Compound; Space group; System; Theory; Remark; Result
gaseous Zn(dmp)2⁺; -; doublet, cation of: bis(3-dimethylaminopropyl)zinc; ωB97X-D3(BJ); -; "Hirshfeld charge on Zn 0.45 e; least positive Hirshfeld charge on one 3-dimethylaminopropyl ligand 0.08 e; most positive Hirshfeld charge on one 3-dimethylaminopropyl ligand 0.47 e; unpaired spin population on zinc from Hirshfeld analysis 0.10; lowest Hirshfeld spin population on one 3-dimethylaminopropyl ligand 0.08; highest Hirshfeld spin population on one 3-dimethylaminopropyl ligand 0.82"
h-boron nitride; P63/mmc, No. 194; aluminum–oxygen defect pair (Al_B–O_N), at the measured lattice, charge +1, atom: N with 2 B at 1.40 to 1.42 Å and 1 Al at 1.74 Å, 1.7 Å from the defect; r2SCAN ΔSCF; such values missed their lab check; "N 1s core-level shift (CLS) referenced to the ideal bulk crystal -0.28 eV; N 1s BE shift due to initial-state effects, relative to the perfect lattice -0.28 eV; screening contribution to the N 1s binding-energy shift with respect to the pristine crystal 0.00 eV"
MgCp2 adsorbed on Ge(100)-(2×1), with one OH and one H on each dimer, and every OH on the same side of the row; -; coverage 0.78 per nm², intact; rev-vdW-DF2//r2SCAN+rVV10; "not checked against measurements; partly dissociated, with a bond stretched by over 18%"; adsorbate binding energy E_b (more negative = stronger binding) -0.93 eV
wurtzite GaN; P63mc; B on Ga's site next to Li on Ga's site, net spin 1 μB at charge -1 and 0 μB at charge -2; HSE06 hybrid DFT; such values missed their lab check; "Franck–Condon shift d_FC in charge state -1, from the geometry of charge state -2 0.71 eV; Huang–Rhys S of the final charge state -1 after a vertical transition at the geometry of charge state -2 15; effective phonon energy ħΩ in charge state -1, along the -1/-2 configuration coordinate 42 meV; Franck–Condon shift d_FC in charge state -2, from the geometry of charge state -1 0.86 eV; Huang–Rhys S of the final charge state -2 after a vertical transition at the geometry of charge state -1 16; effective phonon energy ħΩ in charge state -2, along the -1/-2 configuration coordinate 48 meV"
bare Ru(0001); -; "band of the C-H stretch of CH bonded to two C and Ru (the lower in wavenumber of 2 such; 4 modes per cell) at the reacting site after the step RuCp2 → Ru(C5H5)* + C5H5*, 1.0 nm² cell"; r2SCAN+rVV10; "such values missed their lab check in r2SCAN+rVV10; the product may have lower forms"; "ω_harm (lowest mode of the band) 3140 cm^-1; max. harmonic freq. in the band 3165 cm^-1"
H at an interstitial site near the interface between (001)-oriented silicon and its SiO2 overlayer in model 2; -; 1.3 Å into the Si from interface 1, bonded to 2 Si at charge +1, bonded to 1 Si at charge -1; HSE06 hybrid DFT; "one site in one model; this method missed its lab check"; isotropic hyperfine coupling constant A_iso of the 29Si nucleus with the most spin density, charge state 0 -187.6 MHz
first activated complex formed as H3PO4 splits the silicon–oxygen bond of Si(OH)2F-OSiH3 (a cluster mimicking SiO2) in aqueous solution; -; "6 further explicit waters, etchant at 1 mol/L, associative path; at this point: Si-O forms"; ωB97M-V/SMD//B3LYP-D4; -; "bond order (Wiberg) of the Si–O linkage to the departing fragment 0.73; IAO partial charge of the central Si 1.95 e; IAO-derived partial atomic charge on the O being displaced -1.01 e; bond order (Wiberg) of the nascent Si–O bond 0.21"
amorphous 2:3:1 indium-gallium-zinc oxide; -; "O atom (neighbours Ga at 1.90 Å (which has 5 O), In at 2.16 Å (5 O), In at 2.17 Å (6 O); 3.92 Å from the defect) at an O vacancy (charge 0; the missing O was bonded to 1 In and 2 Ga; nearest metals Ga at 1.4 Å, Ga at 1.7 Å, In at 2.3 Å, Ga at 3.5 Å and Zn at 3.6 Å), 1 eV broadening, energy scale calibrated to ZnO's measured peak"; r2SCAN with a full core hole; "such values missed their lab check; a learned potential made the glass"; "rising-edge energy at 0.25 Mb in the O K-edge absorption spectrum 531.90 eV; O K-edge absorption centroid position in the 528–548 eV window 538.25 eV; position of the 1st of 3 absorption peaks at the O K edge 533.7 eV; energy of the 2nd of 3 maxima in the oxygen K-edge X-ray absorption spectrum 537.5 eV; position of the 3rd of 3 oxygen K-edge X-ray absorption peaks 541.9 eV"
amorphous In-Zn oxide (In:Zn = 2:1); -; "In atom (with a share of the trapped electrons; neighbours O at 2.08, 2.10, 2.17 and 2.27 Å; nearest metal In at 2.77 Å; 3.09 Å from the defect) at interstitial H (charge -1; as a hydroxyl; nearest metals Zn at 2.4 Å, Zn at 2.5 Å, In at 2.7 Å, In at 2.8 Å and In at 3.0 Å)"; HSE06 on r2SCAN geometries; "such values missed their lab check, which had only other elements; a learned potential made the glass; metals trap two of the electrons, and in HSE06 such forms are almost never as stable as charge +1; includes a lasting rearrangement of the glass"; "¹¹⁵In quadrupolar coupling constant C_Q 148 MHz; EFG asymmetry parameter η 0.13"
the gas-phase ligand exchange SiBr4 + SiCl4 → SiBr3Cl + SiBrCl3; -; -; transition-state theory with Eckart tunneling on ωB97M-V//ωB97X-D3(BJ); not checked against measurements; "log10 k at 100 °C (high-pressure limit, k in cm³ molecule⁻¹ s⁻¹) -44.9; log10 k at 200 °C (high-pressure limit, k in cm³ molecule⁻¹ s⁻¹) -38.5; log10 k at 300 °C (high-pressure limit, k in cm³ molecule⁻¹ s⁻¹) -34.3; log10 k at 400 °C (high-pressure limit, k in cm³ molecule⁻¹ s⁻¹) -31.3"
gaseous AlMe(OSiH3); -; name: methyl(siloxo)aluminium; binary-encounter-Bethe (BEB) theory on G0W0 levels//ωB97X-D3(BJ); not checked against measurements; incident electron energy at maximum ionization cross section 67 eV
the reaction Al(N(CH3)2)Cl2* → AlCl2* + N(CH3)2* on Al/Cu-terminated η2-CuAl(001) (axes b < c < a); -; -; harmonic transition-state theory on RPBE//rev-vdW-DF2; -; "base-10 logarithm of the forward reaction rate constant in s⁻¹ at 200 °C 1.6; base-10 logarithm of the forward reaction rate constant in s⁻¹ at 300 °C 3.8; base-10 logarithm of the forward reaction rate constant in s⁻¹ at 400 °C 5.3; 300 °C reverse rate constant per site at unit coverages, log10(k/s⁻¹) 9.5; base-10 logarithm of the reactive sticking coefficient at 300 °C -2.0"